{"compound": "monoclinic RbK₂Tl₃Br₆", "space_group": "C2/m", "method": "r2SCAN+rVV10", "field gradient Vzz (Rb) [×10²¹ V/m²]": -0.81, "field gradient's asymmetry (Rb)": 0.63, "quadrupole coupling size (Rb) [MHz]": 2.62, "highest NQR line (Rb) [MHz]": 1.39, "field gradient Vzz (K) [×10²¹ V/m²]": -0.21, "field gradient's asymmetry (K)": 0.39}
{"compound": "Sr2Pb2GdCu3O8", "space_group": "P4/mmm", "method": "r2SCAN+U", "field gradient Vzz (Gd) [×10²¹ V/m²]": -7.61, "field gradient's asymmetry (Gd)": 0.00, "quadrupole coupling size (Gd) [MHz]": 234, "highest NQR line (Gd) [MHz]": 117}